Calculated properties

reaction Mo(N(CH3)2)2(NH3)* → Mo(N(CH3)2)2(NH2)* + H* on Mo/N-terminated β-Mo2N(001) by r²SCAN+rVV10//rev-vdW-DF2 (remark: this method puts whole depositions too far uphill) -> reaction energy with each species adsorbed separately -0.09 eV
gas-phase reaction Ca(nacnac)2 → Ca(nacnac) + nacnac, nacnac: N,N'-dimethyl-2,4-pentanediiminato by PBE0-D3(BJ) (remark: not checked against measurements) -> DH_298 (bond dissociation enthalpy) 410.1 kJ/mol, entropy change of the reaction at 298 K and 1 bar 206 J/(mol K)
gas-phase reaction of Ru(C6H6) with HCl giving the oxidative-addition product RuH(C6H6)Cl by ωB97X-V -> Hirshfeld partial charge on the Ru atom of the first reactant 0.20 e
gas-phase ligand exchange between InCl3 and AlH3 to form InHCl2 and AlH2Cl by ωB97X-D3(BJ) -> interatomic distance R(In-H) of the newly created bond in the first product 1.69 Å, MBO(In–H) for the new bond in the first product 0.95, net atomic charge of In in the first product by Hirshfeld partitioning 0.62 e, newly formed Al–Cl bond distance in product 2 2.10 Å, Mayer bond order between the newly bonded Al and Cl atoms in the second product 1.18, Al Hirshfeld charge (product 2) 0.52 e